HSE06 gives the (001) facet of Pd4Ti (space group I4/m, #87) (thickness t = 3.8 Å) a vacuum work function of 4.5 eV.

r2SCAN+D3(BJ)-ATM predicts that Pt2AuGa2 (space group P4/mbm) has a formation energy of -0.5 eV/atom.